We ran PBE0-D3(BJ) on the gas-phase reaction Ir(allyl)(C2H4)2 + NH3 → Ir(NH2)(C2H4)2 + propene and found that its absolute wavenumber of the transition state's imaginary normal mode is 1594 cm⁻¹, its TS N-H bond distance (cleaving bond) is 1.412 Å, its TS Ir-C bond distance (cleaving bond) is 2.367 Å, its length of the incipient C-H bond at the first-order saddle point is 1.386 Å and its length of the incipient Ir-N bond at the first-order saddle point is 2.087 Å.

We ran PBE0-D3(BJ) on the gas-phase reaction InMe2(OiPr) + NH3 → InMe(NH2)(OiPr) + CH4 and found that its absolute wavenumber of the transition state's imaginary normal mode is 1535 cm⁻¹, its TS N-H bond distance (cleaving bond) is 1.331 Å, its TS In-C bond distance (cleaving bond) is 2.462 Å, its length of the incipient C-H bond at the first-order saddle point is 1.420 Å and its length of the incipient In-N bond at the first-order saddle point is 2.169 Å.

When the gas-phase reaction Ti(NMe2)(OMe)3 → TiH(OMe)3 + MeN=CH2 is calculated with PBE0-D3(BJ), the absolute wavenumber of the transition state's imaginary normal mode is 157 cm⁻¹, the TS C-H bond distance (cleaving bond) is 1.988 Å, the TS Ti-N bond distance (cleaving bond) is 2.350 Å and the length of the incipient Ti-H bond at the first-order saddle point is 1.760 Å.

When the gas-phase reaction TaCl5 + SiH4 → TaHCl4 + SiH3Cl is calculated with PBE0-D3(BJ), the absolute wavenumber of the transition state's imaginary normal mode is 262 cm⁻¹, the TS Si-H bond distance (cleaving bond) is 1.702 Å, the TS Ta-Cl bond distance (cleaving bond) is 2.533 Å, the length of the incipient Ta-H bond at the first-order saddle point is 1.848 Å and the length of the incipient Cl-Si bond at the first-order saddle point is 2.360 Å.

When the gas-phase reaction AlMe2(OiPr) + H2O → AlMe2(OH) + iPrOH is calculated with PBE0-D3(BJ), the absolute wavenumber of the transition state's imaginary normal mode is 945 cm⁻¹, the TS O-H bond distance (cleaving bond) is 1.190 Å, the TS Al-O bond distance (cleaving bond) is 1.861 Å, the length of the incipient O-H bond at the first-order saddle point is 1.248 Å and the length of the incipient Al-O bond at the first-order saddle point is 1.897 Å.

We ran PBE0-D3(BJ) on the gas-phase reaction Zr(NMe2)3(OtBu) → Zr(NMe2)3(OH) + Me2C=CH2 and found that its absolute wavenumber of the transition state's imaginary normal mode is 1524 cm⁻¹, its TS C-H bond distance (cleaving bond) is 1.252 Å, its TS O-C bond distance (cleaving bond) is 2.178 Å and its length of the incipient O-H bond at the first-order saddle point is 1.432 Å.

When the gas-phase reaction Si(NHiPr)(OMe)3 → SiH(OMe)3 + HN=CMe2 is calculated with PBE0-D3(BJ), the absolute wavenumber of the transition state's imaginary normal mode is 560 cm⁻¹, the TS C-H bond distance (cleaving bond) is 1.910 Å, the TS Si-N bond distance (cleaving bond) is 1.874 Å and the length of the incipient Si-H bond at the first-order saddle point is 1.636 Å.

We ran PBE0-D3(BJ) on the gas-phase reaction Ni(CH2CHCH2)2 → Ni + CH2CHCH2CH2CHCH2 and found that its imaginary-mode wavenumber at the first-order saddle point, sign dropped is 339 cm⁻¹, its stretched Ni-C bond length in the TS geometry (bond breaking) is 2.117 Å and its C–C distance of the newly forming bond in the transition structure is 1.881 Å.

We ran PBE0-D3(BJ) on the gas-phase reaction Sn(tBu)(NMe2)3 + HF → SnF(NMe2)3 + isobutane and found that its absolute wavenumber of the transition state's imaginary normal mode is 1129 cm⁻¹, its TS F-H bond distance (cleaving bond) is 1.179 Å, its TS Sn-C bond distance (cleaving bond) is 2.485 Å, its length of the incipient C-H bond at the first-order saddle point is 1.404 Å and its length of the incipient Sn-F bond at the first-order saddle point is 2.304 Å.

When the gas-phase reaction La(OEt)3 + NH3 → La(NH2)(OEt)2 + EtOH is calculated with PBE0-D3(BJ), the absolute wavenumber of the transition state's imaginary normal mode is 153 cm⁻¹, the TS N-H bond distance (cleaving bond) is 1.533 Å, the TS La-O bond distance (cleaving bond) is 2.523 Å, the length of the incipient O-H bond at the first-order saddle point is 1.072 Å and the length of the incipient La-N bond at the first-order saddle point is 2.453 Å.

When the gas-phase reaction ZnH(OEt) → ZnH(OH) + C2H4 is calculated with PBE0-D3(BJ), the absolute wavenumber of the transition state's imaginary normal mode is 1626 cm⁻¹, the TS C-H bond distance (cleaving bond) is 1.533 Å, the TS O-C bond distance (cleaving bond) is 1.709 Å and the length of the incipient O-H bond at the first-order saddle point is 1.152 Å.

When the gas-phase reaction SiH3(NEt2) + H2O → SiH2(NEt2)(OH) + H2 is calculated with PBE0-D3(BJ), the absolute wavenumber of the transition state's imaginary normal mode is 1157 cm⁻¹, the TS O-H bond distance (cleaving bond) is 1.128 Å, the TS Si-H bond distance (cleaving bond) is 1.758 Å, the R(H-H) at the transition state, bond formation is 1.134 Å and the length of the incipient Si-O bond at the first-order saddle point is 1.888 Å.

When the gas-phase reaction cyclo[CH(SiH3)CHCHCHCH] → CpH + SiH2 is calculated with PBE0-D3(BJ), the imaginary-mode wavenumber at the first-order saddle point, sign dropped is 935 cm⁻¹, the stretched Si-H bond length in the TS geometry (bond breaking) is 1.552 Å, the stretched Si-C bond length in the TS geometry (bond breaking) is 2.419 Å and the transition-state C–H distance for the bond being formed is 1.541 Å.

We ran PBE0-D3(BJ) on the gas-phase reaction La(NEt2)3 + NH3 → La(NH2)(NEt2)2 + HNEt2 and found that its absolute wavenumber of the transition state's imaginary normal mode is 1235 cm⁻¹, its TS N-H bond distance (cleaving bond) is 1.274 Å, its TS La-N bond distance (cleaving bond) is 2.524 Å, its length of the incipient N-H bond at the first-order saddle point is 1.356 Å and its length of the incipient La-N bond at the first-order saddle point is 2.551 Å.

We ran PBE0-D3(BJ) on the gas-phase reaction RhCp(C2H4)2 + NH3 → Rh(NH2)(C2H4)2 + CpH and found that its absolute wavenumber of the transition state's imaginary normal mode is 512 cm⁻¹, its TS N-H bond distance (cleaving bond) is 1.661 Å, its TS Rh-C bond distance (cleaving bond) is 3.327 Å, its length of the incipient C-H bond at the first-order saddle point is 1.195 Å and its length of the incipient Rh-N bond at the first-order saddle point is 2.026 Å.

We ran PBE0-D3(BJ) on the gas-phase reaction SiCl3(OtBu) → SiCl3(OH) + Me2C=CH2 and found that its absolute wavenumber of the transition state's imaginary normal mode is 880 cm⁻¹, its TS C-H bond distance (cleaving bond) is 1.197 Å, its TS O-C bond distance (cleaving bond) is 2.365 Å and its length of the incipient O-H bond at the first-order saddle point is 1.550 Å.